Calculated properties

WRu$_{3}$O$_{8}$ (Pmmm, orthorhombic) was studied in DFT (r2SCAN), where its density of states within about 0.4 eV of the Fermi energy equals 0.667 states/eV per atom.